At the hybrid DFT (HSE06) level, a neutral N vacancy (site 5 of 6) in HfTi4NbN6 in P3m1 (48-atom cell, from the pure elements) (remark: doubtful: it includes the strain energy of another functional's geometry) shows a formation energy of 1.9 eV.
At the r2SCAN+rVV10 level, a neutral vacant Ba site in barium gallate in Ama2, #40 (relative to the pure elements, supercell of 42 atoms) (remark: doubtful: it includes the strain energy of another functional's geometry) shows a formation energy of 10.4 eV.
According to r2SCAN-L, a neutral Si vacancy in Ti3Ta3C4Si2 in P-3m1 (48-atom cell, from the pure elements) (remark: doubtful: it includes the strain energy of another functional's geometry) has a formation energy of 1.6 eV.
According to PET-MAD-S 1.6 (machine-learned potential), a neutral vacant Si site in Ta₃Si₂ in P4/mbm, #127 (supercell size: 30 atoms, chemical potential limit: Si-rich) has a formation energy of 2.1 eV.
According to r2SCAN+SOC, a neutral interstitial B atom in Mg₂Au₉Zn in P4/mmm, #123 (relative to the pure elements, supercell of 24 atoms) has a formation energy of 1.9 eV.
At the SCAN+rVV10 level, a neutral interstitial Li atom in TeSe₂ in C2, #5 (supercell size: 24 atoms, chemical potential limit: Te-rich) (remark: doubtful: it includes the strain energy of another functional's geometry) shows a formation energy of -0.8 eV.
According to TM, a neutral Ti-on-Al antisite in Ti₃Cu₂Al in P4/mmm, #123 (relative to the pure elements, supercell of 24 atoms) (remark: doubtful: it includes the strain energy of another functional's geometry) has a formation energy of 1.0 eV.
At the DFT (PBEsol) level, a neutral S-on-Se antisite (site 2 of 2) in a sheet of Zr₃S₂Se₄ (relative to the pure elements, supercell of 27 atoms) shows a formation energy of -0.4 eV.
At the PET-OMat-S (machine-learned potential) level, a neutral interstitial Li atom in SnSi₅ in Cmc2₁, #36 (supercell size: 36 atoms, chemical potential limit: Sn-rich) shows a formation energy of -0.4 eV.
At the DFT (LDA) level, a neutral vacant Se site (site 1 of 3) in MgZn₅S₃Se₃ in Cm, #8 (relative to the pure elements, supercell of 36 atoms) (remark: doubtful: it includes the strain energy of another functional's geometry) shows a formation energy of 3.9 eV.
At the SevenNet-l3i5 (machine-learned potential) level, a neutral C interstitial in Co3Ni4Cu in P2/m (32-atom cell, from the pure elements) shows a formation energy of 0.6 eV.
At the AM05 level, a neutral vacant In site in Sc₄InS₂ in Cmcm, #63 (relative to the pure elements, supercell of 28 atoms) (remark: doubtful: it includes the strain energy of another functional's geometry) shows a formation energy of 2.4 eV.
According to DFT (PBEsol), a neutral interstitial Cu atom in NiMoF₆ in R3̄, #148 (relative to the pure elements, supercell of 32 atoms) has a formation energy of 2.3 eV.
According to DFT (r2SCAN), a neutral vacant S site in UAsS in P4/nmm, #129 (relative to the pure elements, supercell of 24 atoms) has a formation energy of 4.6 eV.
At the HSE06+D3(BJ) level, a neutral vacant Te site (site 2 of 2) in Te₃Se₄ in C2/m, #12 (supercell size: 35 atoms, chemical potential limit: Te-rich) (remark: doubtful: it includes the strain energy of another functional's geometry) shows a formation energy of 0.0 eV.
At the DFT (PBEsol) level, a neutral vacant Bi site (next to 6 Cu) in AuCu₅Sn₄Bi₂ in P3m1, #156 (relative to the pure elements, supercell of 36 atoms) shows a formation energy of 1.6 eV.